First-principles data

* film of tetragonal TaO$_2$(100) on tetragonal Cu$_2$CdGeSe$_4$(103): r²SCAN+rVV10 (remark: this method failed a lab check: work of separation) work of separation (WoS) 0.80 J m-2
* MgCu$_2$–InP(110) interface: r²SCAN with HSE06 band edges (remark: this method failed its lab check) n-type Schottky barrier height 0.23 eV, p-type Schottky barrier height 1.11 eV
* P63/mmc MoTe2(0001) on Cmcm SnSe(010): r²SCAN+rVV10 with HSE06 band edges valence-band offset (MoTe$_2$ minus SnSe) -0.64 eV, conduction-band offset (MoTe$_2$ minus SnSe) 0.08 eV
* orthorhombic ZrSi(001)/monoclinic HgCdO$_2$(100) contact: r²SCAN+rVV10 with HSE06 band edges (remark: this method failed a lab check: a barrier's change between two metals on one substrate) n-type Schottky barrier height -0.13 eV, p-type Schottky barrier height 1.98 eV
* GaN/a-Ti$_{0.7}$B$_{0.3}$O$_{1.59}$N$_{0.18}$ interface: r²SCAN with hybrid band edges (remark: a learned potential made the glass; this method failed a lab check: barrier for electrons) conduction band offset (Ti$_{0.7}$B$_{0.3}$O$_{1.59}$N$_{0.18}$ relative to GaN) 0.828 eV
* Pnma Na2S5(011) on I4/mmm BaO2(001): r²SCAN+rVV10 work of separation (WoS) 0.26 J m-2, shortest distance across the interface 2.27 Å, potential step due to the interface dipole 0.05 eV
* F-43m GaAs(110) on P-4m2 AlInAs2(100) [zincblende (110)], fit 3: r²SCAN+rVV10 with HSE06 band edges (remark: this method missed its lab check) valence-band offset (GaAs minus AlInAs$_2$) 0.21 eV, conduction-band offset (GaAs minus AlInAs$_2$) 0.12 eV
* CaMo on an a-HfSiO$_4$ substrate: r²SCAN with HSE06 band edges (remark: a learned potential made the glass; doubtful) p-type Schottky barrier height 4.941 eV
* La$_{0.5}$Y$_{0.5}$InO$_3$/LaSc$_{0.75}$Y$_{0.25}$O$_3$ heterojunction on a (001) SrHfO$_3$ substrate: a dielectric-dependent hybrid with spin–orbit coupling valence-band offset (La$_{0.5}$Y$_{0.5}$InO$_3$ minus LaSc$_{0.75}$Y$_{0.25}$O$_3$) 0.153 eV, calculated energy gap of La$_{0.5}$Y$_{0.5}$InO$_3$ 4.737 eV, calculated energy gap of LaSc$_{0.75}$Y$_{0.25}$O$_3$ 6.280 eV
* NbCo$_2$Ga–GaN(0001) interface: DFT-r2SCAN γ$_{int}$ 2.51 J m-2
* film of cubic YP(100) on orthorhombic OsAs$_2$(101): r²SCAN+rVV10 shortest distance across the interface 2.39 Å, potential step due to the interface dipole -0.82 eV
* film of orthorhombic FeAl$_6$(001) on tetragonal Nb$_5$Si$_3$(110): r²SCAN+rVV10 work of separation (WoS) 3.91 J m-2, shortest distance across the interface 2.43 Å, contact potential difference 0.39 eV
* film of orthorhombic Ru$_2$Si(010) on tetragonal MoO$_2$(100): r²SCAN+rVV10 work of separation (WoS) 2.17 J m-2, shortest distance across the interface 1.73 Å, contact potential difference -1.41 eV
* single-layer MoS$_2$/a-Be$_{0.6}$Mg$_{0.4}$O$_{0.73}$N$_{0.18}$ interface: DFT-r2SCAN (remark: a learned potential made the glass; this method failed its lab check) dielectric layer mass density 2.557 g/cc, gate dielectric optical permittivity ε$_{opt}$ 3.029
* film of orthorhombic MgB$_7$(010) on monoclinic BiSe$_2$(100): r²SCAN+rVV10 work of separation (WoS) 2.51 J m-2, shortest distance across the interface 2.09 Å, potential step due to the interface dipole -1.84 eV
* film of cubic Fe(111) on tetragonal TlInTe$_2$(110): r²SCAN+rVV10 shortest distance across the interface 2.51 Å, potential step due to the interface dipole 0.04 eV
* film of cubic SrTe(100) on tetragonal Ba$_3$SiO$_5$(001): r²SCAN+rVV10 work of separation (WoS) 0.59 J m-2, shortest distance across the interface 2.30 Å, potential step due to the interface dipole 2.40 eV
* Gd5Si3 on 6H-SiC(0001): DFT-r2SCAN γ$_{int}$ 1.55 J m-2
* cubic ZrC(100)/rhombohedral GeTe(11-20) contact: r²SCAN+rVV10 with HSE06 band edges (remark: this method failed a lab check: a barrier's change between two metals on one substrate) n-type Schottky barrier height 0.79 eV
* PtSb–6H-SiC(000-1) interface: DFT-r2SCAN γ$_{int}$ 0.87 J m-2
* film of rhombohedral TlSbTe$_2$(0001) on β-ZrMo$_2$O$_8$(20-1): r²SCAN+rVV10 work of separation (WoS) 0.32 J m-2, shortest distance across the interface 2.67 Å, potential step due to the interface dipole -1.29 eV
* CaZrO$_3$/Ba$_{0.5}$Ca$_{0.5}$HfO$_3$ heterojunction on a (001) CaZrO$_3$ substrate: a dielectric-dependent hybrid with spin–orbit coupling (remark: this method failed a lab check: barrier for electrons) conduction-band offset (Ba$_{0.5}$Ca$_{0.5}$HfO$_3$ minus CaZrO$_3$) -0.236 eV
* film of cubic BaMoO$_3$(110) on tetragonal InGaP$_2$(100) [zincblende (110)]: r²SCAN+rVV10 (remark: this method failed a lab check: work of separation) work of separation (WoS) 1.42 J m-2
* largely disordered MoY on an a-ZrO$_2$ substrate, with 2 interfacial O atoms per nm²: r²SCAN with HSE06 band edges (remark: a learned potential made the glass; doubtful) p-type Schottky barrier height 4.40 eV